First-principles data

At the GGA-PBEsol level, Mg2CdZnO4 [Pm] shows a low-frequency dielectric constant of 8.

According to r²SCAN, Sc2TaNbO8 [Pnc2] (+2.4% biaxial strain in the (001) plane, other dimensions held) (remark: doubtful: two programs disagree under PBEsol) has an E_strained − E_unstrained of 18.30 meV atom⁻¹.

At the rMS-RPBEl level, V2Fe [I4/mmm] (on the lattice of V2Ru) (remark: doubtful) shows a magnetic moment per atom of 0.1 μ_B/atom.

According to r²SCAN, cubic Ba₄AsS₃ [Pm-3m] (+3.6% biaxial strain in the (111) plane) (remark: doubtful) has an E_strained − E_unstrained of 16.19 meV atom⁻¹.

At the AM05 level, tetragonal CrCuBaAs₂ [I-4m2] (spins 120° spiral) shows a DOS near EF (about ±0.4 eV) of 0.768 states/eV per atom, a maximum spin magnetic moment on a single atom of 2.243 μB and an energy relative to the ferromagnetically initialized state of 227.4 meV per Cr atom.

According to r²SCAN, GdAg2In [Fm-3m] has a magnetic moment per atom of 1.8 μ_B/atom.

According to PET-MAD-S 1.6 (machine-learned potential), trigonal Be₆Cd₂S₅Te₃ [P3m1] has a Voigt–Reuss–Hill shear modulus of 30.81 GPa, an isotropic Young's modulus in the Voigt–Reuss–Hill (VRH) scheme of 79.63 GPa, an elastic stiffness coefficient c11 of 98.46 GPa, an elastic stiffness coefficient c12 of 39.06 GPa, an elastic stiffness coefficient c13 of 39.65 GPa and an elastic stiffness coefficient c33 of 152.4 GPa.

At the PET-OMat-S (machine-learned potential) level, tetragonal Zn₆CoLa [P4/mmm] (remark: not the ground state) shows a bulk modulus B0 of 72 GPa.